- (010)-oriented 180° domain boundary in polar orthorhombic Hf0.833La0.083Ta0.083O2, space group Pca2_1, same tetragonal pattern on both sides, polar layers in registry, one random alloy configuration, 216-site supercell: LDA on r2SCAN+rVV10 geometries (remark: not checked against measurements) wall energy 335 mJ/m²